* orthorhombic AuNiSn8(010) surface [C222], 5.8 Å film: DFT (PBE) surface energy 0.24 J/m²
* orthorhombic PtSi2Zr(010) surface [Pmc21], 20.8 Å film: DFT (PBEsol) surface energy 2.53 J/m²